Simulation summary

Task: estimate the DFT (r2SCAN) result for K2Lu3O(PO4)3 (P63/m, No. 176).
Answer: mass per unit volume 5.71 g/cm³, decomposition energy (negative if stable) 33 meV per atom and atomisation energy per atom 6.02 eV atom⁻¹

Task: estimate the DFT (r2SCAN) result for CaMgNiAl3 (Cmcm).
Answer: room-temperature resistivity 13.6 uOhm cm

Task: estimate the DFT (r2SCAN) result for BeWN2 (R3m, No. 160).
Answer: V/N 8.9 Å³ per atom

Q: What does r²SCAN linear response, mean field give for Mg2MnSbN (P4/mmm) (transition: Néel)?
A: The molecular-field Néel point from a linear-response calculation is 433 K.

Q: What does r²SCAN+rVV10 give for LiTlTe (P4/nmm)?
A: The formation enthalpy is -0.73 eV atom⁻¹.

Q: What does r²SCAN, of the electrons alone give for SbPS4 (P-1, No. 2)?
A: The linear birefringence is 0.824 and the RI is 2.605.

Task: estimate the DFT (r2SCAN) result for half-Heusler NbCoSb.
Answer: solar absorptance of a flat surface 53 %, plasmonic FOM (−Re ε/Im ε) at 300 nm 0.14, reflectance R at λ = 300 nm 52 % and visible light transmission (VLT) at 10 nm film thickness 12 %

Q: What does DFT (r2SCAN) give for Zr3PbH (Pm-3m, No. 221)?
A: The magnetic moment per atom is 0.15 μ_B/atom.

Q: What does r²SCAN+rVV10 give for La2Os2I (P-6m2, No. 187)?
A: The mass per unit volume is 9.09 g/cm³, the decomposition energy (negative if stable) is 14 meV per atom, the atomisation energy per atom is 6.08 eV atom⁻¹ and the density of states at the Fermi energy is 1.21 per eV per atom.

Q: What does DFT (r2SCAN) give for K2SrIr (P-3m1, No. 164) (remark: the magnetic order is undecided)?
A: The magnetic moment per atom is 0.00 μ_B/atom.

Task: estimate the r²SCAN+rVV10, from the optical spectrum result for BaPd2P2 (P4/mmm).
Answer: Drude plasma energy ħω_p 4.49 eV

Q: What does r²SCAN+rVV10 give for Mg3InS4 (P4/mmm, No. 123)?
A: The density of states at the Fermi energy is 0.074 per eV per atom.